Crystal; System; Method; Strain-induced change in total energy [meV/atom]; τ_shear [GPa]
InN (indium nitride); shear strain of +4.5% between the [1-100] and [0001] directions; vdW-DF3-opt1; 4.552; 2.093